Simulation summary

compound  system  method  remark  total energy minus that of the monoclinic film [meV per formula unit]
tetragonal (P42/nmc) ZrO2 with Si on 6.25% of the cation sites  clamped to the polar phase's (001) plane at +2% biaxial strain, in its own lowest orientation, one quasi-random Zr30Si2O64 cell  HSE06 on r2SCAN+rVV10 geometries  the same calculation in r2SCAN+rVV10 missed its lab check; the tetragonal cell is distorted, and is tetragonal only on average  43.2
tetragonal (P42/nmc) Hf0.5Zr0.5O2 with Si on 6.25% of the cation sites  clamped to the polar phase's (111) plane at +2% biaxial strain, in its own lowest orientation, one quasi-random Hf15Zr15Si2O64 cell  HSE06 on r2SCAN+rVV10 geometries  the same calculation in r2SCAN+rVV10 missed its lab check; the tetragonal cell is distorted, and is tetragonal only on average  -42.9